{"compound": "Te2MoO9", "space_group": "Cmmm", "system": "lattice fixed to that of W2MoO9", "method": "MS2", "calculated band gap [eV]": 0.48}
{"compound": "FeAu2Ni", "space_group": "P4/mmm", "method": "EAM (force field)", "remark": "not the ground state", "elastic stiffness constant C44 [GPa]": 64.70}
{"compound": "ScGe2SbTe5", "space_group": "P3m1", "method": "HSE06 hybrid DFT", "calculated band gap [eV]": 0.65}
{"compound": "MgCu2O4", "space_group": "I41/a", "system": "P = 1.5 GPa", "method": "WC", "direction-averaged hole mass m_h (harmonic mean) [m_e]": 2.769}
{"compound": "BaLaCuBO5", "space_group": "P4bm", "system": "shear strain of +3% between the [001] and [100] directions", "method": "r2SCAN meta-GGA", "DOS near E_F (about ±0.4 eV) [states/eV per atom]": 0.098, "energy relative to the unstrained structure [meV/atom]": 1.667, "shear component of the stress tensor [GPa]": 1.361}
{"compound": "CdZnTe2", "space_group": "P3m1", "system": "at 6 GPa", "method": "DFT (PBEsol)", "mean atomic volume [Å³ per atom]": 27.9}
{"compound": "SnSiO4", "space_group": "I-4m2", "method": "rigid-ion Morse (force field)", "arithmetic mean of the Voigt and Reuss shear moduli [GPa]": 39.22, "Hill-averaged Young's modulus [GPa]": 110.7, "elastic stiffness constant C11 [GPa]": 335.6, "elastic stiffness constant C12 [GPa]": 148.2, "elastic stiffness constant C13 [GPa]": 157.2, "elastic stiffness constant C33 [GPa]": 269.8}
{"compound": "Si3Ge", "space_group": "P-4m2", "method": "r2SCAN+rVV10", "calculated direct band gap [eV]": 0.809}